According to r2SCAN+rVV10, a Si dangling bond (backed by two N and one O) near the interface of Si4O5N2 on Si(001) (1.9 Å into the amorphous Si4O5N2 from interface 1, total charge 0, reaction: Si-Cl + H2O → Si-OH + HCl) (remark: one path at one site in one model; not checked against measurements) has a relative energy of the initial configuration (zero: neutral passivated defect alone + gaseous H2O) of -0.53 eV and a final-state energy relative to the isolated neutral passivated site and gas-phase H2O of -0.92 eV.
At the HISS level, a Ge dangling bond (backed by three Ge) near the interface of Al2O3 on Ge(001) (0.7 Å into the Ge from interface 1, the upper (001) face of Ge against Al2O3, total charge 0, reaction: Ge-H + H2O → Ge-OH + H2) (remark: one path at one site in one model; an end point may not be fully relaxed; the path dips below its start; not checked against measurements) shows a relative energy of the initial configuration (zero: neutral passivated defect alone + gaseous H2O) of 0.47 eV.